Li2SrNpBr8 (space group P-1, triclinic) by r2SCAN+rVV10 => conduction-band density-of-states effective mass 9.7 m0, conduction-band effective DOS at 300 K 7.5e+20 cm^-3, energy distance to the next-lowest conduction band with the same spin orientation 0.01 eV, energy distance to the bottom of the conduction band of opposite spin 0.62 eV, valence-band hole effective mass 11 m0, hole DOS mass m_dh 5.8 m0
RbCeSeS (space group R3m, rhombohedral) by r2SCAN+rVV10 => conduction-band density-of-states effective mass 9.7 m0, conduction-band effective DOS at 300 K 7.5e+20 cm^-3, energy distance to the next-lowest conduction band with the same spin orientation 0.03 eV, energy distance to the bottom of the conduction band of opposite spin 0.16 eV, valence-band hole effective mass 41 m0, hole DOS mass m_dh 22 m0
Sr6Ga2RuO12 (space group C2/m, monoclinic) by r2SCAN => conduction-band density-of-states effective mass 5.9 m0, conduction-band effective DOS at 300 K 3.6e+20 cm^-3, energy distance to the next-lowest conduction band with the same spin orientation 0.67 eV, valence-band hole effective mass 16 m0, hole DOS mass m_dh 16 m0, effective density of states at the valence band edge at 300 K 1.6e+21 cm^-3
CrVO4 (chromium vanadate) (space group Pmn21, orthorhombic) by r2SCAN+U => conduction-band density-of-states effective mass 5.9 m0, conduction-band effective DOS at 300 K 3.6e+20 cm^-3, energy distance to the next-lowest conduction band with the same spin orientation 0.01 eV, energy distance to the bottom of the conduction band of opposite spin 0.22 eV, valence-band hole effective mass 2.0 m0, hole DOS mass m_dh 1.9 m0